First-principles data

ScReC₂ (space group P6₃/mmc, no. 194) was studied in BLYP, where its DOS within ~0.2 eV of E_F equals 0.059 states/eV per atom.
Ru₂NiSi₆ (space group Immm, no. 71) (using the Co₂NiSi₆ cell parameters) was studied in DFT-PBE, where its DOS within ~0.2 eV of E_F equals 0.316 states/eV per atom.
Within DFT-PBE, yttrium nickel borocarbide (space group I4/mmm, no. 139) is found to have a DOS within ~0.2 eV of E_F of 0.504 states/eV per atom.
Within DFT (LDA), SrNb₂C₂ (space group P2/m, no. 10) (under biaxial strain of +2% in the (010) plane) is found to have a DOS within ~0.2 eV of E_F of 0.648 states/eV per atom.
Within DFT-PBE, NiPtAsI (space group P3m1, no. 156) (8 GPa) is found to have a DOS within ~0.2 eV of E_F of 0.465 states/eV per atom and a Fermi-surface average of v_F of 4.345 10⁵ m/s.
TaWSe4 (space group P-6m2) (+4.5% biaxial strain in the (0001) plane, other dimensions held) was studied in DFT (LDA), where its DOS within ~0.2 eV of E_F equals 0.464 states/eV per atom.
Na2NiCoAs2 (space group P-4m2) (-2.25% biaxial strain in the (110) plane, other dimensions held) was studied in DFT-PBE, where its DOS within ~0.2 eV of E_F equals 0.673 states/eV per atom, its spin polarisation near the Fermi level equals -2.11 %, its maximum site-projected spin moment equals 1.050 μ_B, its strain-induced change in total energy equals 7.094 meV atom⁻¹ and its ⟨σ_∥⟩ (tension positive) equals -2.816 GPa.
CuHfN₂ (space group P3m1, no. 156) (uniaxially strained by -4.5% along [0001]) was studied in DFT (LDA), where its DOS within ~0.2 eV of E_F equals 0.811 states/eV per atom, its Fermi-surface average of v_F equals 2.748 10⁵ m/s and its strain-induced change in total energy equals 23.66 meV atom⁻¹.
Within DFT-PBE, Fe4CoPtNi4 (space group Pm) (+3% biaxial strain in the (001) plane) is found to have a DOS within ~0.2 eV of E_F of 0.910 states/eV per atom, a spin polarisation near the Fermi level of -61.08 %, a maximum site-projected spin moment of 2.867 μ_B and a ⟨σ_∥⟩ (tension positive) of 9.615 GPa.
CsCl-type ruthenium monosilicide was studied in MS2, where its DOS within ~0.2 eV of E_F equals 0.136 states/eV per atom.
Within DFT-PBEsol, HfTiGe₂Si₂ (space group F222, no. 22) (under biaxial strain of +0.8% in the (010) plane) is found to have a DOS within ~0.2 eV of E_F of 0.347 states/eV per atom, a strain-induced change in total energy of 2.425 meV atom⁻¹ and a ⟨σ_∥⟩ (tension positive) of 2.947 GPa.
Within DFT-PBEsol, ZrPt₂NiGe₄ (space group Pm, no. 6) (uniaxially strained by +2% along [010]) is found to have a DOS within ~0.2 eV of E_F of 0.520 states/eV per atom, a strain-induced change in total energy of 1.879 meV atom⁻¹ and a uniaxial stress (+ tensile, − compressive) of 1.729 GPa.
Within DFT (LDA), La₂RuAlO₆ (space group Fm3̄m, no. 225) is found to have a DOS within ~0.2 eV of E_F of 0.412 states/eV per atom and a maximum site-projected spin moment of 0.000 μ_B.
Within AM05, BaCaRuO₄ (space group I4mm, no. 107) (under biaxial strain of -1% in the (001) plane) is found to have a DOS within ~0.2 eV of E_F of 0.476 states/eV per atom.
alpha-manganese telluride (using the CrTe cell parameters) was studied in DFT-PBE, where its DOS within ~0.2 eV of E_F equals 0.684 states/eV per atom, its Fermi-surface average of v_F equals 3.755 10⁵ m/s, its spin polarisation near the Fermi level equals -0.07 % and its maximum site-projected spin moment equals 3.897 μ_B. Measurements on unstrained MnTe (NiAs type, P63/mmc) find an ordered moment of 5 μB (for Mn).
PtTi₃SiGe₃ (space group Pm, no. 6) (using the PtNi₃SiGe₃ cell parameters) was studied in SCAN, where its DOS within ~0.2 eV of E_F equals 0.640 states/eV per atom.